Calculated properties

- BaYSb (I4/mmm), without spin polarization: r²SCAN E_form -1.00 eV atom⁻¹
- SrMg2Sb2 (P-3m1): r²SCAN+rVV10 E_form -0.93 eV atom⁻¹
- NiV9O15 (P-1): r²SCAN+U E_form -2.40 eV atom⁻¹
- LaAuTe2 (P-421m), without spin polarization: r²SCAN E_form -1.10 eV atom⁻¹